Calculated properties

We ran rev-vdW-DF2 on CH2CC adsorbate on D0₂₃-type ZrAl3(110), Al termination and found that its shortest adsorbate-to-substrate C–Al bond distance is 1.97 angstrom, its shortest adsorbate-to-substrate C–Zr bond distance is 2.40 angstrom, its max. C-C bond length (adsorbate) is 1.40 angstrom and its length of the C–H bond in the adsorbed state is 1.10 angstrom.
We ran rev-vdW-DF2 on CH2C(C)CH adsorbed on Al/Cu-terminated η2-CuAl(001) (axes b < c < a) and found that its shortest adsorbate-to-substrate C–Al bond distance is 1.92 angstrom, its shortest adsorbate-to-substrate C–Cu bond distance is 1.96 angstrom, its max. C-C bond length (adsorbate) is 1.47 angstrom and its largest C-H bond length inside the adsorbate is 1.10 angstrom.